First-principles data

| formula | space group | case | functional | remark | result |
|---|---|---|---|---|---|
| α-quartz silicon dioxide | - | S(O)–Na(i) pair, charge 0, spin 1/2, about C1 symmetry, nucleus: Si with 3 O at 1.69 to 1.73 Å and 1 S at 2.24 Å, with the most spin | r²SCAN on HSE06 geometries | the isotropic part lacks core polarization | A_iso(²⁹Si) -1324 MHz; silicon-29 dipolar hyperfine coupling constant (A∥ − A_iso)/2 -43.7 MHz |
| polar orthorhombic (Pca21) HfO2 with Mg on 6.25% of the cation sites and Mo on 6.25% of the cation sites | - | stress-free, one quasi-random Hf28Mg2Mo2O64 cell, single domain, axis 1 the long one and 3 along the polarization as counted from fluorite | LDA | not checked against measurements | elastic constant C11 386 GPa; elastic constant C22 392 GPa; elastic constant C33 381 GPa; elastic constant C23 130 GPa; elastic constant C13 117 GPa; elastic constant C12 152 GPa |
| wurtzite gallium(III) nitride | P63mc | point defect B(i), direction-averaged, q = +1, n_def = 1e20 cm⁻³, carrier-phonon scattering not included | r²SCAN + T-matrix and Boltzmann transport | this method missed its lab check on dopants that give free carriers; the defect's scattering is probably a little low | reduction in lattice thermal conductivity at room temperature 49 %; increase in inverse thermal conductivity at room temperature 4.0 m K/kW |
| an Al dangling bond (backed by three N) with added NH2 near the interface of Si3N4 on the polar faces of Al0.25Ga0.75N | - | 0.7 Å into the Al0.25Ga0.75N from interface 1, the metal face, (0001), of Al0.25Ga0.75N against Si3N4 | HSE06 | one site in one model; its depth differs with its charge | net spin magnetic moment in charge state 0 0.00 μB |
| amorphous In-Ga-Zn-O (In:Ga:Zn = 2:1:3) | - | O atom (bonded to 2 In and 1 Ga; 2.95 Å from the defect) at an O vacancy holding one H (charge -1; as H on metal; the missing O was bonded to 2 In, 1 Ga and 1 Zn; nearest metals In at 1.8 Å, In at 2.2 Å, Ga at 2.4 Å, Zn at 2.8 Å and Zn at 3.4 Å) | r2SCAN | not checked against measurements; a learned potential made the glass; it may ionize in a larger cell; metals trap two of the electrons, and in HSE06 such forms are almost never as stable as charge +1; includes a lasting rearrangement of the glass; without the cell's charged background, about 0.2 eV higher per unit of positive charge; with the core hole its sign may differ | initial-state contribution to the O 1s binding energy shift from the average over O atoms in the defect-free film -0.44 eV; initial-state contribution to the O 1s binding energy shift, referenced to the same atom with no defect present -0.07 eV |
| monoclinic hafnia | - | W(Hf)–V(O) pair, +1 charge state, spin-1/2, at the O site with 4 Hf neighbors at an average distance of 2.20 Å, near-C1 symmetry | r²SCAN on HSE06 geometries | - | integrated spin density summed over all Hf sites -0.01 electrons; integrated spin density summed over all O sites 0.20 electrons; integrated spin density summed over all W sites 0.81 electrons |
| solid CdF2 | Fm-3m | etch reaction CdF2(s) + H(Me2amd)(g) → CdF(Me2amd)(g) + HF(g) (Me2amd = N,N'-dimethylacetamidinate) | RPBE//r²SCAN+rVV10 | only r2SCAN+rVV10 has a lab check's verdict | overall reaction energy per removed atom 1.55 eV |
| amorphous In-Ga oxide (In:Ga = 3:1) | - | In atom (neighbours O at 2.10, 2.10, 2.21, 2.27 and 2.50 Å; H at 1.84 Å; nearest metal Ga at 3.10 Å; 1.84 Å from the defect) at interstitial H (charge -1; as H on metal; nearest metals In at 1.8 Å, In at 2.3 Å, Ga at 2.4 Å, Ga at 2.6 Å and Ga at 2.9 Å) | r2SCAN | such values missed their lab check, which had only other elements; a learned potential made the glass; it may ionize in a larger cell; usually not the lowest form at this charge; the sign means little, as η is near 1 | ¹¹⁵In quadrupolar coupling constant C_Q -273 MHz; electric field gradient asymmetry parameter 0.90 |
| hexafluoroacetylacetone (enol) adsorbed on Si(100)-(2×1), with one F on each dimer atom | - | coverage 0.85 per nm², reacted: 1 of its O on 1 Si, 1 of its C on 1 Si, inserted into a surface bond, and in the adsorbate 1 O-H bond opened and 1 O-H bond formed, and in the surface 1 Si-Si bond opened | r²SCAN+rVV10 | not checked against measurements; other products may be lower | reactive adsorption energy relative to the gas-phase molecule (negative = exothermic) -1.59 eV |
| F-doped MgZnO2 (Pmc2₁) with 1.56% of the O sites replaced by F (6.6×10²⁰ cm⁻³) | - | ordered alloy, periodic array of neutral dopants, site beside 2 Mg and 2 Zn, at the undoped r2SCAN lattice, site symmetry m, no spin-orbit coupling | LAK on r²SCAN geometries | not checked against measurements; another form is close in energy, and other methods may prefer it | height of the Fermi level above the conduction band bottom 0.724 eV |
| bare Cu(111) | - | one impact of a neutral 25 eV O atom, incident along the normal, on a line that passes 0.71 Å from Cu at the top and 1.90 Å from Cu at the top, slab at 0 K, depths below the host's highest atom, negative above it | r²SCAN molecular dynamics | the total energy wasn't well conserved; one trajectory, not a mean | potential energy change ΔV at 93 fs along the trajectory 9.32 eV; potential energy change ΔV at 514.3 fs along the trajectory 3.37 eV |
| InMe3 adsorbed on InP(100)-(2×2), ending in P dimers with one H each | - | coverage 0.72 per nm², reacted: split into InC2H6 (on P) and CH3 (on P), 1 In-C bond opened | HSE06-D3//r²SCAN+rVV10 | not checked against measurements; other products may be lower | reactive adsorption energy relative to the gas-phase molecule (negative = exothermic) -2.49 eV |
| zinc-blende aluminum arsenide | F-43m | Te(As)–V(Al) pair, charge -2, atom: As with 3 Al at 2.40 to 2.41 Å, 2.3 Å from the defect | PBEsol ΔSCF on r²SCAN geometries | such values missed their lab check; one k-point can split like atoms by about 0.3 eV | As 3d BE shift vs. pristine crystal -1.35 eV |
| wurtzite zinc(II) oxide | P63mc | Ag(Zn)–In(Zn) pair, charge +1, spin 1/2, about C1 symmetry, nucleus: Zn with 4 O at 1.95 to 1.99 Å, 3.05 Å from the atom with the most spin | DD-PBE0 on HSE06 geometries | the isotropic part lacks core polarization | isotropic hyperfine coupling constant of ⁶⁷Zn -6.22 MHz; Zn-67 anisotropic HFCC A_dip (A∥ = A_iso + 2A_dip) 0.86 MHz |
| zinc-blende GaAs | F-43m | Na on Ga's site, in its lowest form at each charge | r2SCAN | - | lowest eigenvalue of the elastic dipole tensor in charge state -1, with the Fermi level at the VBM (positive for lattice expansion) 3.8 eV; elastic dipole P_mid (intermediate eigenvalue, positive for outward expansion of the crystal), charge -1, EF = VBM 6.8 eV; maximum eigenvalue of the elastic dipole tensor Pij for q = -1 and EF = E_VBM (positive = expansive) 6.8 eV |
| molybdenum phosphide (MoP) | P-6m2 | palladium diffusing by the vacancy mechanism, on the Mo sublattice, in a pair with one Mo vacancy | PBEsol on r²SCAN geometries | not checked against measurements; a structure wasn't relaxed in its final electronic state | solute–vacancy binding enthalpy at 0 K (positive when the pair is bound) 0.19 eV |
| amorphous indium gallium oxide with an atomic In:Ga ratio of 2:1 | - | O atom (bonded to 2 In and 1 Ga; 2.91 Å from the defect) at an O vacancy (charge 0; the missing O was bonded to 1 In and 2 Ga; nearest metals In at 1.8 Å, Ga at 1.8 Å, Ga at 2.7 Å, Ga at 3.0 Å and In at 3.6 Å) | HSE06 on r²SCAN geometries | such values missed their lab check; a learned potential made the glass; the structure isn't a minimum in HSE06; it may ionize in a larger cell | ¹⁷O quadrupole coupling constant (C_Q) -4.81 MHz |
| wurtzite Al0.75Sc0.25N with Zr on 6.25% of the cation sites and compensating vacancies on 2.08% of the cation sites | - | (0001) film at -1% biaxial strain, one quasi-random Al32Sc12Zr3N48 cell, uniform polarization reversal through the layered hexagonal structure | r²SCAN+rVV10 | - | mean anion travel with respect to the cation sublattice 1.028 Å; Z* of an anion averaged over its travel -2.99 e |
| one carbon atom introduced into the amorphous W2C structure | - | no ZPVE, mean of per-cell values | r2SCAN | not checked against measurements; an unconverged hop may be higher; exchange with the host's own atoms wasn't searched, and may be easier; for H in metallic glasses such barriers are mostly above the measured ones; a learned potential made the glass | EP per atom, from diamond 2.38 eV; activation barrier for diffusion 2.54 eV |
| amorphous Ga-Zn oxide (Ga:Zn = 1:2) | - | O atom (bonded to 2 Ga and 1 Zn; 3.28 Å from the defect) at an O vacancy (charge +2; the missing O was bonded to 1 Ga and 3 Zn; nearest metals Zn at 2.3 Å, Zn at 2.4 Å, Zn at 2.7 Å, Ga at 3.0 Å and Ga at 3.5 Å) | LAK on r²SCAN geometries | such values missed their lab check; a learned potential made the glass | ¹⁷O quadrupole coupling constant (C_Q) 4.27 MHz |
| bare Ta(110) | - | Ru atom (in C14H17Ru; bonded to 7 C, and to 3 Ta of the surface) of reacted Ru(EtCp)2 (split into C14H17Ru (on Ta) and H (on Ta)), coverage 0.81 per nm² | r²SCAN on r²SCAN+rVV10 geometries | other products may be lower | ground-state Bader charge of Ru -0.20 e; Bader charge of Ru with the core hole (hole charge included) -0.38 e; number of electrons gained by the adsorbate on core-hole formation from Bader analysis, which overestimates the charge transfer 0.95 |
| oxidation by aqueous H2O2 of the Si–Si bond in silicon modeled as a SiF3–SiH2F cluster | - | 3 more waters included explicitly, 1 mol dm⁻³ etchant, oxidation proceeds stepwise | PBE0-D3(BJ)/SMD//B3LYP-D4 | this method missed its lab check | Gibbs free energy of the reactant complex relative to the separated reactants at 25 °C 14.7 kJ/mol; Gibbs free energy of the first transition state (Si-O bond formation) relative to the separated reactants at 25 °C 23.6 kJ/mol; Gibbs free energy of the first intermediate (bond intact) relative to the separated reactants at 25 °C 11.9 kJ/mol; G(TS2) − G(separated reactants) for H transfer at 25 °C 15.7 kJ/mol; Gibbs energy of intermediate II relative to the separated reactants, prior to bond cleavage, 25 °C 14.3 kJ/mol; Gibbs energy of the third transition state relative to the separated reactants (2 Si-O bonds form, Si-Si breaks, O-O breaks and H transfer, 25 °C) 26.6 kJ/mol |
| wurtzite AlN with Sr on 8.33% of the cation sites and Ge on 8.33% of the cation sites | - | stress-free, one quasi-random Al40Sr4Ge4N48 cell, lowest unconstrained path found for polarization reversal in 48 formula units | PBEsol | not checked against measurements | polarization reversal barrier 77.8 meV per formula unit |
| HfSiO4 | I41/amd | N on O's site next to a vacancy of O, in its lowest form at each charge | DD-r²SCAN | the supercell may bias an open shell's anisotropy; not checked against measurements | slope of defect formation energy vs. (001) biaxial tensile strain, charge state +2, Fermi level at VBM -121 meV/%; strain derivative of the defect formation energy for uniaxial stress along [100] (tensile strain positive), charge state +2, EF at the VBM, minimum over defect orientations -181 meV/%; formation energy change per unit tensile strain under [100] uniaxial stress, highest value over orientations, q = +2, EF at the valence band maximum 66 meV/% |